Calculated properties

Q: What does r2SCAN with half a core hole give for an O atom (neighbours Ga at 1.94 Å (which has 4 O), Zn at 2.06 Å (5 O), In at 2.07 Å (6 O), In at 2.23 Å (5 O)) in amorphous In-Ga-Zn oxide (In:Ga:Zn = 2:1:1) (defect-free, quenched sample 4, 1 eV broadening, energy scale calibrated to ZnO's measured peak) (remark: such values missed their lab check; a learned potential made the glass)?
A: The onset of the O K-edge absorption (where the cross-section reaches 0.25 Mb) is 531.76 eV, the centroid of the O K-edge absorption (over 528 to 548 eV) is 539.10 eV, the peak energy of the O K-edge absorption (1st of 3 peaks) is 533.9 eV, the peak energy of the O K-edge absorption (2nd of 3 peaks) is 537.5 eV and the peak energy of the O K-edge absorption (3rd of 3 peaks) is 540.0 eV.

Q: What does r2SCAN with a full core hole give for an O atom (neighbours Ga at 1.90 Å (which has 5 O), In at 2.04 Å (5 O), In at 2.20 Å (6 O)) in amorphous In-Ga-Zn-O (In:Ga:Zn = 3:1:2) (sample 2, generated by quenching, no defect introduced, smeared by 1 eV, energy axis anchored to the peak position measured for ZnO) (remark: such values missed their lab check; a learned potential made the glass)?
A: The onset of the O K-edge absorption (where the cross-section reaches 0.25 Mb) is 531.60 eV, the centroid of the O K-edge absorption (over 528 to 548 eV) is 538.17 eV, the peak energy of the O K-edge absorption (1st of 4 peaks) is 534.2 eV, the peak energy of the O K-edge absorption (2nd of 4 peaks) is 537.3 eV, the peak energy of the O K-edge absorption (3rd of 4 peaks) is 541.3 eV and the peak energy of the O K-edge absorption (4th of 4 peaks) is 543.6 eV.